{"formula": "SiCl4 adsorbed on the bare (111) facet of Cu", "case": "coverage 1.14 per nm², reacted: split into SiCl3 (on Cu) and Cl (on Cu), 1 Si-Cl bond opened", "xc": "rev-vdW-DF2", "remark": "the same calculation in r2SCAN+rVV10 missed its lab check; other products may be lower", "reactive adsorption energy from the gas (negative if exothermic) [eV]": -1.12}
{"formula": "amorphous In-Ga-Zn oxide (In:Ga:Zn = 2:2:1)", "case": "Ga atom (neighbours O at 1.89, 1.97, 1.99, 2.06 and 2.07 Å; H at 1.78 Å; nearest metal In at 3.10 Å; 1.78 Å from the defect) at interstitial H (charge -1; as H on metal; nearest metals Ga at 1.8 Å, In at 2.0 Å, In at 2.7 Å, In at 3.0 Å and Ga at 3.0 Å)", "xc": "DFT-r2SCAN", "remark": "not checked against measurements; a learned potential made the glass; usually not the lowest form at this charge; without the cell's charged background, about 0.2 eV higher per unit of positive charge; with the core hole its sign may differ", "Ga 1s binding energy shift without final-state effects, relative to the Ga average in the defect-free film [eV]": -0.20, "initial-state gallium 1s core-electron binding energy minus that of the same atom without the defect [eV]": -0.40}
{"formula": "reaction W(N(CH3)2)2* → W(CH3NCH2)(N(CH3)2)* + H* on Si-terminated tetragonal WSi2(112)", "xc": "RPBE//rev-vdW-DF2", "activation barrier relative to the adsorbed reactant [eV]": 0.78}
{"formula": "otherwise clean Si(001)-(2×1) with one subsurface Ge atom directly below the reaction site", "case": "reaction H* + H* → H2(g) (recombinative desorption) at the two atoms of one dimer (Si-H and Si-H), 2.36 nm² simulation cell", "xc": "transition-state theory on HSE06-D3(BJ)//r2SCAN+rVV10", "remark": "r2SCAN+rVV10 missed its lab check on barriers", "log10 of k in 1/s for the activated step at a temperature of 400 °C": -4.2, "log10 of k in 1/s for the activated step at a temperature of 600 °C": -0.1, "log10 of k in 1/s for the activated step at a temperature of 800 °C": 2.4, "log10 of k in 1/s for the activated step at a temperature of 1000 °C": 4.2}
{"formula": "one additional O atom incorporated in an amorphous Ta75Si25 matrix", "case": "in one cell, at the most stable site, with nearby atoms Ta 2.07, Ta 2.11, Ta 2.12, Ta 2.14, Ta 2.15 Å away", "xc": "DFT-r2SCAN", "remark": "a learned potential made the glass", "oxygen vibrational wavenumber in the fixed host (lowest of three modes) [cm^-1]": 464, "frozen-host O vibrational frequency ν2 (second of three in ascending order) [cm^-1]": 529, "highest of the three normal-mode frequencies of oxygen in a rigid host [cm^-1]": 577}
{"formula": "otherwise H-terminated Si(001)-(2×1) with nonrebonded SB steps", "case": "reaction SiH3CH3(g) → SiH3* + CH3* (dissociative adsorption) at two neighbouring atoms of a step's edge (bare Si and bare Si), 4.73 nm² simulation cell", "xc": "RPBE//r2SCAN+rVV10", "remark": "r2SCAN+rVV10 missed its lab check on barriers; a spin crossing wasn't calculated", "activation energy from the adsorbed state [eV]": 1.50, "saddle-point energy relative to the separated reactants [eV]": 1.73, "reverse reaction barrier [eV]": 3.15, "Ea,overall (largest energy increase from any state to a later one) [eV]": 1.73}
{"formula": "low-density a-InGaZnO4 (ρ = 5.24 g/cm³)", "case": "In atom (bonded to 6 O at 2.12 to 2.36 Å), quenched structure 2, no defects", "xc": "DFT-r2SCAN", "remark": "such values missed their lab check, which had only other elements; a learned potential made the glass", "¹¹⁵In quadrupolar coupling constant C_Q [MHz]": 99, "asymmetry parameter of the nuclear quadrupole interaction": 0.84}
{"formula": "Ta((CH3)3CNH2)(NH2)(ad) → Ta(NH2)(ad) + (CH3)3CNH2(ad) (ε-TaN(10-11) slab, N termination)", "xc": "rev-vdW-DF2", "transition-state Ta–N bond length for the bond being broken [angstrom]": 3.30, "rigid-slab imaginary frequency at the first-order saddle point, given as a positive number [cm^-1]": 144, "net Bader charge of the adsorbate at the transition state [e]": 0.74, "zero-point energy correction to the forward activation energy [eV]": -0.07}
{"formula": "Hf0.5Zr0.5O2:Ti (Pca2₁, Ti on 6.25% of cation sites)", "case": "polar-phase (111) in-plane lattice, ε∥ = -1%, this phase in its lowest-energy epitaxial orientation, single quasirandom Hf15Zr15Ti2O64 supercell", "xc": "r2SCAN+rVV10", "ECN of Ti": 6.1, "average bond distance of Ti to its bonded neighbors [angstrom]": 2.021, "ECN of Hf": 6.8, "average bond distance of Hf to its bonded neighbors [angstrom]": 2.124, "ECN of Zr": 6.8, "average bond distance of Zr to its bonded neighbors [angstrom]": 2.136}
{"formula": "hydroxylated α-Al2O3(0001), with 15.3 bridging OH per nm²", "case": "reaction O-H* + MgCp2 → O-Mg(C5H5)* + CpH (first ligand exchange), 1.37 nm² cell", "xc": "r2SCAN+rVV10", "remark": "not checked against measurements", "E_ads of the unreacted molecule (negative = bound) [eV]": -1.12, "reaction energy from separated reactants to separated products [eV]": -0.28, "E(separated products, best site found) − E(separated reactants) [eV]": -1.28, "pre-desorption reaction energy, from separated reactants to adsorbed products [eV]": -0.91, "desorption energy of the gaseous product [eV]": 0.63}
{"formula": "ion-pair production in the gas phase (e + AsCl3 → AsCl2⁺ + Cl⁻ + e)", "xc": "ωB97M-V//ωB97X-D3(BJ)", "remark": "not checked against measurements", "0 K thermochemical threshold energy [eV]": 8.17}
{"formula": "aqueous reaction of the OH⁻ ion with Sn(OH)3–OSi(OH)3 (a molecular model of tin silicate) to cleave the Sn–O linkage", "case": "hydrolytic pathway, 1 M etchant, 3 added explicit waters", "xc": "PBE0-D3(BJ)/SMD//B3LYP-D4", "remark": "this method missed its lab check; no saddle was found, so a constrained structure stands in for it; includes the metal's uptake of water; the metal may hold too few waters; forms with a further bridge, which can be much lower, were left out", "free energy change from the separate reactants to the Sn-O bond-breaking transition state at 25 °C [kJ/mol]": -59.8}